First-principles data

formula & space group & method & interband ε_2 averaged over 800–2500 nm \\
\hline
Hf5Ru4In & #123 & r²SCAN & 38 \\
YRh6Ge4 & P-6m2 & r²SCAN & 36 \\
La3PtGa10 & #47 & r²SCAN & 33 \\
Ti3Au2Al & #123 & r²SCAN & 32 \\
WC-type VN & - & r²SCAN & 12 \\
Ta3V3B4 & #38 & r²SCAN & 37 \\
PaReAl2 & #11 & r²SCAN & 37 \\
Mg3Au5 & #65 & r²SCAN & 44 \\
Pd6AuAl2 & Fmmm & r²SCAN & 27 \\
CaPdGaGe2 & #119 & r²SCAN & 24 \\
Ti3FeNi2 & #123 & r²SCAN & 32 \\
ZrCuP & #129 & r²SCAN & 32 \\
ScRh3Ga2 & P-3m1 & r²SCAN & 24 \\
Ba3Pt2Sb4 & #12 & r²SCAN+rVV10 & 23 \\
La4Zn3 & R-3m & r²SCAN & 34 \\
YIr2GaSi & P4/nmm & r²SCAN & 23 \\
ScP2S6 & #146 & r²SCAN+rVV10 & 5.3 \\
CaCuGe3 & #12 & r²SCAN & 33 \\
PuPd5 & #65 & r²SCAN & 34 \\
YNb2B6 & #191 & r²SCAN & 26 \\
NbRuGe & #189 & r²SCAN & 42 \\
TiNiPd & #12 & r²SCAN & 28 \\
Mo2Rh2Pt5 & #12 & r²SCAN & 80 \\
Ti2NbNi2 & P4/mbm & r²SCAN & 55 \\